{"formula": "YMo2", "sg": "Fd-3m", "xc": "DFT-r2SCAN", "remark": "metallic, and in good metals electrons carry most of the heat", "bulk over shear modulus": 3.29, "longitudinal sound speed [km/s]": 5.13, "transverse sound speed [km/s]": 2.38, "mean sound speed [km/s]": 2.68, "Debye temperature [K]": 296, "minimum lattice thermal conductivity [W/(m K)]": 0.75}
{"formula": "Y5GaTe5", "sg": "C2/m", "xc": "r2SCAN+rVV10", "remark": "metallic, and in good metals electrons carry most of the heat", "bulk over shear modulus": 1.55, "longitudinal sound speed [km/s]": 4.09, "transverse sound speed [km/s]": 2.41, "mean sound speed [km/s]": 2.67, "Debye temperature [K]": 253, "minimum lattice thermal conductivity [W/(m K)]": 0.50}
{"formula": "Nb3V8Pt", "sg": "R3m", "xc": "DFT-r2SCAN", "remark": "metallic, and in good metals electrons carry most of the heat", "bulk over shear modulus": 2.80, "longitudinal sound speed [km/s]": 5.97, "transverse sound speed [km/s]": 2.94, "mean sound speed [km/s]": 3.30, "Debye temperature [K]": 401, "minimum lattice thermal conductivity [W/(m K)]": 1.1}
{"formula": "NaMg2IO6", "sg": "Pnnm", "xc": "DFT-r2SCAN", "bulk over shear modulus": 1.61, "longitudinal sound speed [km/s]": 7.08, "transverse sound speed [km/s]": 4.13, "mean sound speed [km/s]": 4.58, "Debye temperature [K]": 604, "minimum lattice thermal conductivity [W/(m K)]": 1.7}
{"formula": "CaMo2O4", "sg": "Pnma", "xc": "r2SCAN+U", "bulk over shear modulus": 2.31, "longitudinal sound speed [km/s]": 6.69, "transverse sound speed [km/s]": 3.51, "mean sound speed [km/s]": 3.92, "Debye temperature [K]": 511, "minimum lattice thermal conductivity [W/(m K)]": 1.5}
{"formula": "K5CuSb2", "sg": "R-3m", "xc": "r2SCAN+rVV10", "bulk over shear modulus": 3.09, "longitudinal sound speed [km/s]": 2.98, "transverse sound speed [km/s]": 1.42, "mean sound speed [km/s]": 1.59, "Debye temperature [K]": 145, "minimum lattice thermal conductivity [W/(m K)]": 0.30}
{"formula": "Ni6OF11", "sg": "P1", "xc": "r2SCAN+U", "bulk over shear modulus": 2.87, "longitudinal sound speed [km/s]": 6.13, "transverse sound speed [km/s]": 2.99, "mean sound speed [km/s]": 3.36, "Debye temperature [K]": 448, "minimum lattice thermal conductivity [W/(m K)]": 1.4}
{"formula": "Ag5HgSbO6", "sg": "P-31c", "xc": "DFT-r2SCAN", "bulk over shear modulus": 5.68, "longitudinal sound speed [km/s]": 4.11, "transverse sound speed [km/s]": 1.55, "mean sound speed [km/s]": 1.76, "Debye temperature [K]": 215, "minimum lattice thermal conductivity [W/(m K)]": 0.67}
{"formula": "Hf3In4", "sg": "P4/mbm", "xc": "DFT-r2SCAN", "remark": "metallic, and in good metals electrons carry most of the heat", "bulk over shear modulus": 2.11, "longitudinal sound speed [km/s]": 3.74, "transverse sound speed [km/s]": 2.01, "mean sound speed [km/s]": 2.25, "Debye temperature [K]": 234, "minimum lattice thermal conductivity [W/(m K)]": 0.53}
{"formula": "Nb5Mo4Mn", "sg": "P4/mmm", "xc": "DFT-r2SCAN", "remark": "metallic, and in good metals electrons carry most of the heat", "bulk over shear modulus": 2.81, "longitudinal sound speed [km/s]": 5.56, "transverse sound speed [km/s]": 2.73, "mean sound speed [km/s]": 3.07, "Debye temperature [K]": 359, "minimum lattice thermal conductivity [W/(m K)]": 0.95}
{"formula": "Mg2(BO3)F", "sg": "Pnma", "xc": "DFT-r2SCAN", "bulk over shear modulus": 2.04, "longitudinal sound speed [km/s]": 8.39, "transverse sound speed [km/s]": 4.57, "mean sound speed [km/s]": 5.10, "Debye temperature [K]": 712, "minimum lattice thermal conductivity [W/(m K)]": 2.1}
{"formula": "ScTaNbO6", "sg": "P4_2nm", "xc": "DFT-r2SCAN", "bulk over shear modulus": 2.35, "longitudinal sound speed [km/s]": 7.36, "transverse sound speed [km/s]": 3.84, "mean sound speed [km/s]": 4.29, "Debye temperature [K]": 560, "minimum lattice thermal conductivity [W/(m K)]": 1.6}